Simulation summary

Task: estimate the r2SCAN+rVV10 result for a freestanding ZrO2 membrane with (010) faces and 6 cation layers, derived from the polar oIII polymorph (Pca2_1) (polar axis ∥ c, double-sided NH3 adsorption at 1 per 27 Å² per face) (remark: not checked against measurements; the bare film is only metastable; sensitive to the arrangement of H).
Answer: ionisation potential shift relative to the clean slab (measured from the bulk valence band maximum, averaged over the two faces) -1.98 eV

Q: What does one-shot HSE06 on r2SCAN+rVV10 orbitals and geometries give for free-standing GeO2(001) (α-PbO2-type parent phase, Pbcn, No. 60, thickness of 6 cation layers) (planes indexed in a 4.3 × 5.3 × 4.8 Å lattice, (2×1) surface mesh, loading of 2 HF/46 Å² on each face) (remark: not checked against measurements; sensitive to the arrangement of H)?
A: The ionisation potential shift relative to the clean slab (measured from the bulk valence band maximum, averaged over the two faces) is -0.46 eV.